Simulation summary

According to DFT (LDA), VTi3Si4 (Pmmm) (remark: doubtful: it includes the strain energy of another functional's geometry) has a ΔE_f of -0.6 eV atom⁻¹. At the DFT (r2SCAN) level, RbZnScN2 (P-4m2) shows a volume per atom of 19 A^3/atom. At the GW (G0W0 from PBEsol) level, CaCdF4 (P4/mmm) (biaxially strained by -1.6% in the (100) plane) shows a calculated E_g of 7.0 eV. At the DFT (r2SCAN) level, HfZrSi2O8 (I-4m2) (at 12 GPa) shows a volume per atom of 10 A^3/atom. At the DFT (LDA) level, WS2 (P63/mmc) shows a calculated E_g of 0.8 eV. Experiment gives it a band gap of 1.3 eV (2H, indirect). According to CHGNet 0.3.0 (machine-learned potential), ordered CdS0.75Te0.25 (Cm) (external pressure of 4 GPa) has a volume per atom of 26 A^3/atom. At the DFT-PBEsol level, TiNbCo4 (F-43m) (biaxially strained by +1.5% in the (110) plane) shows a density of 8.575 g cm⁻³, an avg. NN distance r_NN of 2.450 Å, a shortest Co–neighbor distance in the first coordination shell of 2.293 Å, a maximum first-shell bond length around cobalt of 2.380 Å and a (110) out-of-plane strain of -1.062 %. According to DFT-PBE, zinc-blende AlP (F-43m) (+2.4% uniaxial strain along [110]) has a volume per atom of 21 A^3/atom.